DFT results

compound  space group  system  method  work function [eV]
W2ReTc  Fm-3m  (221) surface  DFT (PBEsol)  4.5